DFT results

At the PBEsol level, SnMgTe₂ (R3̄m) (external pressure of 3 GPa) shows an average volume per atom of 27.2 Å³ per atom.
According to PBEsol+D3, GaAlSe₃ (Cm) (remark: doubtful: it includes the strain energy of another functional's geometry) has a ΔEf of -0.67 eV atom⁻¹.
According to PBEsol, CdZnO₂ (P4̄m2) (in the unit cell of MgZnO₂) has an average nearest-neighbor distance ⟨dNN⟩ of 1.929 Å and a mean Cd-site bond distance (CN = 4) of 2.078 Å.
At the PBE level, Sc₂Te₂Se (I4̄m2) shows a minimum optical phonon frequency ω_min at the Γ point (imaginary modes negative) of -38.74 1/cm.
At the PBE level, TiBiLa₂O₆ (R3) shows a largest atomic spin magnetic moment of 0.334 μB.
At the LDA level, Pb₂TeS (R3̄m) (+1.5% biaxial strain parallel to (0001)) shows a calculated VBM–CBM gap of 0.53 eV.
At the PBE level, SmCoSn₂ (Cmcm) shows a lattice constant a of 4.483 Å, a unit-cell parameter b of 16.89 Å and a lattice constant c of 9.412 Å.
According to PBEsol, Cd4S2TeSe (P1) has a calculated VBM–CBM gap of 0.46 eV.
At the rev-vdW-DF2 level, NbTiN₂ (P4/mmm) shows a Debye temperature from elastic constants of 747.5 K.
At the LDA (VWN) level, CoCu (P-6m2) (+2.25% biaxial strain in the (10-10) plane, other dimensions held) shows a net spin moment of 0.77 μB/atom.
At the PBEsol level, ScI₃O₉ (P6₃) shows a Debye temperature from elastic constants of 257.6 K.
At the LDA level, Al₂PAs (R3m) (remark: without LO-TO splitting) shows a highest Γ-point phonon frequency of 445 1/cm.
According to PET-OMat-S (machine-learned potential), ZnSiN₂ (P3m1) has an arithmetic mean of the Voigt and Reuss shear moduli of 88.69 GPa, an E_Hill of 224.9 GPa, a c11 of 288.7 GPa, a c12 of 109.5 GPa, a c13 of 77.21 GPa and a c33 of 349.9 GPa.
At the rigid-ion Morse (force field) level, BaSrTi₂O₆ (Cm) (+2% biaxial strain parallel to (001)) (remark: doubtful; without LO-TO splitting) shows a highest Γ-point phonon frequency of 703 1/cm.
At the LDA level, In₃NAsSb (P3m1) (+1.6% biaxial strain parallel to (0001)) (remark: doubtful: it includes the strain energy of another functional's geometry) shows a strain energy Es of 6.656 meV/atom.
At the PBE level, RuAl (P6̄m2) (in the unit cell of CoAl) shows a minimum optical phonon frequency ω_min at the Γ point (imaginary modes negative) of 260.9 1/cm.